First-principles data

Crystal	System	Method	Remark	Result
hydroxylated α-Al2O3(0001) (15.3 bridging OH/nm²)	surface Al atom (bonded to 6 O, and to Al of the adsorbate; 3.1 Å below the adsorbate-free surface's top heavy atom) beside the adsorbed product of the step O-H* + (O)2AlCl* → (O)3Al* + HCl (earlier: AlCl3 monomer binds at O-H and loses Cl as HCl, then the grafted group loses Cl as HCl to another O-H), θ = 0.73 nm⁻²	HSE06 ΔSCF on r2SCAN+rVV10 geometries	its lab check passed, but had no case like this; its calibration, in a metal, may not carry over; the product may have lower forms	Al 2p3/2 core ionization energy (relative to the vacuum level of the surface with no adsorbate, calibrated using one experimental peak) 77.52 eV
SiO2(101) (α-cristobalite, single SiOH: 4.9 nm⁻²)	Al atom (in C4H10AlO4; bonded to O and C, and to 2 O of the surface) of the adsorbed product of the step O-AlMe(OiPr)* + O3 → O-AlMe(OCMe2-OOOH)* (earlier: AlMe2(OiPr) monomer binds at O-H and loses Me as CH4), θ = 0.61 nm⁻²	PBEsol ΔSCF on r2SCAN+rVV10 geometries	its lab check passed, but had no case like this; its calibration, in a metal, may not carry over; the product may have lower forms	Al 2p3/2 core ionization energy (relative to the vacuum level of the surface with no adsorbate, calibrated using one experimental peak) 79.40 eV
bare RuAl(110) surface	surface Al atom (bonded to 6 Ru and 2 Al, and to F of the adsorbate; 0.2 Å above the adsorbate-free surface's top heavy atom; one of 2 alike) beside intact adsorbed SiF4, θ = 1.00 nm⁻²	r2SCAN ΔSCF on r2SCAN+rVV10 geometries	its lab check passed, but had no case like this; partly dissociated, with a bond stretched by over 18%; its calibration, in a metal, may not carry over; at best metastable, as a reacted form is lower	binding energy Eb of the aluminum 2p3/2 level with respect to the Fermi energy after calibration to one experimental line 72.38 eV
bare AlN(10-10)	surface Al atom (bonded to 3 N, and to Cl of the adsorbate; level with the adsorbate-free surface's top heavy atom; Al-N 1.85 to 1.91 Å, Al-adsorbate Cl 2.34 Å; one of 2 alike) beside reacted AlCl3 (split into AlCl2 (on Al and N) and Cl (on Al)), coverage 1.08 per nm²	r2SCAN ΔSCF on r2SCAN+rVV10 geometries	its lab check passed, but had no case like this; its calibration, in a metal, may not carry over; other products may be lower	Al 2p3/2 core ionization energy (relative to the vacuum level of the surface with no adsorbate, calibrated using one experimental peak) 78.78 eV
clean Al(111) surface	surface Al atom (bonded to 8 Al, and to O of the adsorbate; level with the adsorbate-free surface's top heavy atom; one of 2 alike) beside the adsorbed product of the step MoO2Cl2 → MoOCl2* + O*, θ = 0.91 nm⁻²	PBEsol ΔSCF on r2SCAN+rVV10 geometries	its lab check passed, but had no case like this; the product may have lower forms	binding energy Eb of the aluminum 2p3/2 level with respect to the Fermi energy after calibration to one experimental line 73.10 eV; Al 2p3/2 binding energy shift relative to the substrate peak 0.46 eV
bare NiAl(110) surface	surface Al atom (bonded to 6 Ni and 2 Al, and to O of the adsorbate; 0.4 Å above the adsorbate-free surface's top heavy atom) beside intact adsorbed SiMe3(OMe), θ = 1.08 nm⁻²	RPBE ΔSCF on r2SCAN+rVV10 geometries	its lab check passed, but had no case like this; its calibration, in a metal, may not carry over	binding energy Eb of the aluminum 2p3/2 level with respect to the Fermi energy after calibration to one experimental line 72.92 eV
clean W(110) surface	Al atom (in CH3Al; bonded to C, and to 4 W of the surface) of reacted AlMe3 (split into CH3Al (on W) and 2 × CH3 (on W)), θ = 0.88 nm⁻²	RPBE ΔSCF on r2SCAN+rVV10 geometries	its lab check passed, but had no case like this; its calibration, in a metal, may not carry over; other products may be lower	binding energy Eb of the aluminum 2p3/2 level with respect to the Fermi energy after calibration to one experimental line 71.94 eV